First-principles data

r²SCAN+rVV10 run on orthorhombic Ba2MnSe3 (Pnma), for T = 300 K finished: lattice thermal conductivity (a) = 1.6 W/(m K), lattice thermal conductivity (b) = 2.6 W/(m K), lattice thermal conductivity (c) = 1.4 W/(m K)
r²SCAN+rVV10 run on monoclinic ordered BaAs0.5P0.5 (Cm), for T = 600 K finished: lattice thermal conductivity = 1.4 W/(m K), isotopically pure lattice thermal conductivity = 1.4 W/(m K), lattice thermal conductivity in 100 nm grains = 1.1 W/(m K), lattice thermal diffusivity = 1.1 mm²/s, isochoric heat capacity = 1.29 MJ/(m³ K), heat capacity weighted anharmonic linewidth percent of frequency = 4.9